Calculated properties

With HSE06-D3(BJ)//r²SCAN+rVV10, we obtain for the etch step (*Ge)(*Si)(*SiH)SiH + HCl(g) → (*Ge)(*Si)SiHCl + *SiH2 (HCl breaking the Si-Si dimer bond; Ge in place of one of the site's Si neighbours) on Si(100)-(2×1), with one H on each dimer atom (1.18 nm² cell) (remark: not checked against measurements) a binding energy of the reactant on the surface before reaction (negative if bound) of -0.18 eV and an E(product) − E(separated reactants) of -0.95 eV.
Calculations on the etch step (*O)3SiF + NH3(g) → (*O)2SiF(NH2) + *OH (NH3 breaking the Si-O back bond) on hydroxylated (101) face of α-cristobalite (SiO$_{2}$) bearing 4.9 Q³ silanols per nm² (lateral cell size: 1.63 nm²) with HSE06-D3(BJ)//r²SCAN+rVV10 with a CCSD(T) cluster correction (remark: not checked against measurements) yield an initial-state adsorption energy E$_{ad}$ (negative for binding) of -0.78 eV and an E(product) − E(separated reactants) of 0.44 eV.